Formula, Symmetry, System, Method, Density of states within about 0.4 eV of the Fermi level [states/eV per atom]
Sc6InS4, P21/m, "neutral interstitial In, periodic cell with 44 atoms", DFT (PBEsol), 0.562